Simulation summary

formula, symmetry, system, theory, remark, phonon frequency f_50 at 50% of the accumulated κ_ph [THz], phonon MFP at 50% thermal conductivity accumulation [nm]
GaN (gallium(III) nitride), -, "silicon dopant on a nitrogen site (Si_{N}), charge 0, 1 unpaired e⁻, defect conc. 1E20/cm³, temp. 300 K, BTE-RTA", PBEsol (partly with r2SCAN force constants) + T-matrix and Boltzmann transport, "the same calculation in r2SCAN missed its lab check; leaves out scattering by the defect's spin or reorientation; the change in the bonds probably reaches beyond the atoms calculated; from a small supercell, whose images affect the defect strongly", 2.2, 180
beta-gallium(III) oxide, -, "potassium dopant on a gallium site (K_{Ga}), Ga(oct) site, q = -2, N_def = 1×10²⁶ m⁻³, 300 K, relaxation-time approx., no scattering by free electrons or holes", HSE06 (partly with r2SCAN force constants) + T-matrix and Boltzmann transport, the same calculation in r2SCAN missed its lab check on dopants that give free carriers; the defect's scattering is probably a little low, 2.0, 72
3C-silicon carbide, F-43m, "titanium dopant on a carbon site (Ti_{C}), defect charge +1, 1 unpaired spin, Ti shifted off its lattice site, akin to an interstitial-vacancy complex, no phonon scattering by electrons or holes, 1E20 defects/cc, single-mode RTA at 300 K", r2SCAN + T-matrix and Boltzmann transport, this method missed its lab check on dopants that give free carriers; the defect's scattering is probably a little low; leaves out scattering by the defect's spin or reorientation; may not be converged in the phonon mesh, 1.9, 4400
GaAs (gallium(III) arsenide), -, "niobium dopant on a gallium site (Nb_{Ga}), net charge +1, 1 unpaired e⁻, 1E20 defects/cc, temperature 300 K, relaxation-time approx., free-carrier scattering omitted", HSE06 (partly with r2SCAN force constants) + T-matrix and Boltzmann transport, "the same calculation in r2SCAN missed its lab check on dopants that give free carriers; the defect's scattering is probably a little low; leaves out scattering by the defect's spin or reorientation; from a small supercell, whose images affect the defect strongly", 1.5, 180
InAs (indium(III) arsenide), -, "aluminum in an interstitial position (Al_{i}), defect charge +3, conc. 1E20 cm-3, temp. 300 K, relaxation-time approx., w/o free-carrier scattering", HSE06 (partly with r2SCAN force constants) + T-matrix and Boltzmann transport, the same calculation in r2SCAN missed its lab check on dopants that give free carriers; the defect's scattering is probably a little low, 0.85, 580
GaP (gallium(III) phosphide), -, "chromium dopant on a gallium site (Cr_{Ga}), charge state -1, 4 unpaired electrons, free-carrier scattering neglected, defect concentration 1 × 10²⁰ cm⁻³, T = 300 K, RTA", PBEsol (partly with r2SCAN force constants) + T-matrix and Boltzmann transport, "the same calculation in r2SCAN missed its lab check on dopants that give free carriers; the defect's scattering is probably a little low; leaves out scattering by the defect's spin or reorientation; rough, as its electronic state depends on the k-points; sensitive to a small gap between the defect's levels", 2.8, 58
Ge (germanium), -, "boron in an interstitial position (B_{i}), defect charge -1, conc. 1E20 cm-3, temp. 300 K, relaxation-time approx., w/o free-carrier scattering", r2SCAN + T-matrix and Boltzmann transport, "this method missed its lab check on dopants that give free carriers; rough, as its electronic state depends on the k-points", 0.93, 690
ZnO (zinc(II) oxide), -, "cobalt dopant on a zinc site (Co_{Zn}), charge state +1, 4 unpaired electrons, free-carrier scattering neglected, defect concentration 1 × 10²⁰ cm⁻³, T = 300 K, RTA", HSE06 (partly with r2SCAN force constants) + T-matrix and Boltzmann transport, the same calculation in r2SCAN missed its lab check on dopants that give free carriers; the defect's scattering is probably a little low; leaves out scattering by the defect's spin or reorientation; the change in the bonds probably reaches beyond the atoms calculated, 2.0, 180
cubic boron arsenide, F-43m, "sodium dopant on a boron site (Na_{B}), 1E20 defects/cm3 of charge -2, Na shifted off its lattice site (interstitial-like, adjacent vacancy), no phonon scattering by carriers, single-mode RTA, 300 K", HSE06 (partly with r2SCAN force constants) + T-matrix and Boltzmann transport, "the same calculation in r2SCAN missed its lab check on dopants that give free carriers; from a small supercell, whose images affect the defect strongly; rough, as a distortion around the defect is nearly unstable", 1.5, 1300